Calculated properties

When the Pb_Al defect (14-fold site) in LuMn4Al8 (C2/m) (1 in 16) is calculated with DFT-PBEsol, the N(E) within ~0.4 eV of EF is 0.692 states/eV per atom.
When a neutral Pt vacancy (site 2 of 3) in Y2RhPt5 (Pbam) (32-atom cell) is calculated with DFT-PBEsol, the N(E) within ~0.4 eV of EF is 0.757 states/eV per atom.
When the neutral Ag_S defect (6-fold site) in Ag3GaBi3S8 (R-3m) (30-atom cell) is calculated with hybrid DFT (HSE06), the N(E) within ~0.4 eV of EF is 0.181 states/eV per atom.
When Ag9Cu3Sn4 (Pm) is calculated with r2SCAN+SOC (remark: doubtful), the N(E) within ~0.4 eV of EF is 0.278 states/eV per atom.
When the In_Sc defect (next to 4 As and 2 S) in Sc4As3S (Cmmm) (1 in 16) is calculated with DFT-PBEsol, the N(E) within ~0.4 eV of EF is 0.291 states/eV per atom.
We ran rVV10 on the Re_Mo defect in MoN (P3m1) (1 in 18) and found that its N(E) within ~0.4 eV of EF is 0.556 states/eV per atom.
When U3Au3Sn4 (I-43d) is calculated with DFT (r2SCAN) (remark: not the ground state), the N(E) within ~0.4 eV of EF is 1.129 states/eV per atom, the DOS spin polarization near EF is 42.09 % and the largest atomic spin magnetic moment is 2.274 μ_B.
We ran DFT-PBEsol on the O_N defect (6-fold site) in LiBa2Fe2N3 (C2/c) (1 in 12) and found that its N(E) within ~0.4 eV of EF is 0.493 states/eV per atom, its cell spin magnetic moment is 0.004 μ_B and its largest atomic spin magnetic moment is 1.600 μ_B.